First-principles data

ordered Ta0.5Nb0.5Se4 (No. 89), (100) slab, 12.0 Å thin film
functional: DFT (PBE)
surface energy: 0.07 J/m²

ordered Ge0.4Si0.6 (No. 12), Co at the Si position (Co_{Si}) (site 2 of 3), Co doping level: 16.7%
functional: DFT (r2SCAN)
calculated gap between filled and empty levels: 0.000 eV

Mg2SnS3 (No. 71)
functional: optB86b-vdW
calculated smallest direct gap: 1.148 eV

LiAg (No. 141), (001) slab, 9.1 Å thin film
functional: revPBE
remark: doubtful: it includes the strain energy of another functional's geometry
surface energy: 0.56 J/m²

MoSeTe (No. 156)
functional: DFT-LDA
volume: 22.1 Å³ per atom

W5Mo2 (C2/m)
functional: EAM (force field)
lowest optical phonon at the zone centre (negative if imaginary): 93.29 cm⁻¹

cadmium monosulfide (No. 186), (10-10) slab, 10.9 Å thin film
functional: hybrid DFT (HSE06)
calculated band gap: 2.10 eV
experiment: bulk CdS (hexagonal (greenockite)): band gap 2.42 eV (direct)

WGeSi (Cm)
functional: DFT (PBEsol)
lattice constant a: 12.21 Å
lattice constant b: 4.609 Å
lattice constant c: 4.617 Å
density: 11.12 g/cm³
mean distance to the nearest neighbour: 2.617 Å
β of the conventional cell: 101.0 °

ferroelectric lithium metaniobate (No. 161), (11-20) slab, 7.8 Å thin film
functional: DFT-LDA
ionization potential: 7.34 eV

SrZn2Ag (No. 123), (110) slab, 7.3 Å thin film
functional: SevenNet-l3i5 (machine-learned potential)
surface energy: 0.26 J/m²

NiAgIn (No. 156)
functional: MACE-MPA-0 (machine-learned potential)
shear modulus (Hill average): 23.88 GPa
Young's modulus (Hill average): 66.47 GPa
elastic constant C11: 166.1 GPa
elastic constant C12: 92.92 GPa
elastic constant C13: 66.26 GPa
elastic constant C33: 143.8 GPa

B1 hafnium(IV) carbide, (001) slab, 20.7 Å thin film
functional: DFT (PBEsol)
work function: 4.15 eV
experiment: HfC (Fm-3m): work function 3.47 eV (298 K)